Computed values

We ran PET-MAD-S 1.6 (machine-learned potential) on tetragonal Hf<sub>4</sub>RhZn (space group P4/mmm) and found that its shear modulus (Hill average) is 47.69 GPa, its Young's modulus (Hill average) is 126.2 GPa, its elastic constant C11 is 171.2 GPa, its elastic constant C12 is 85.78 GPa, its elastic constant C13 is 104.2 GPa and its elastic constant C33 is 142.6 GPa.
When triclinic ScAsSSe<sub>3</sub> (space group P1) is calculated with r2SCAN0, the theoretical smallest direct gap is 2.412 eV.
We ran vdW-DF3-opt2 on monoclinic Ta<sub>2</sub>NbV<sub>3</sub>AsP<sub>5</sub> (space group Cm) (remark: doubtful: it includes the strain energy of another functional's geometry) and found that its energy of mixing from Ta2Nb4AsP5 and Ta2V4AsP5 in the Cm structure is 3.041 meV/atom.
When tetragonal ordered Mg<sub>0.75</sub>Zn<sub>0.25</sub>O (space group P4/mmm) (-4.5% uniaxial strain along [100], other dimensions held) is calculated with HSE06+BSE, the refractive index at 589 nm with excitons is 1.918.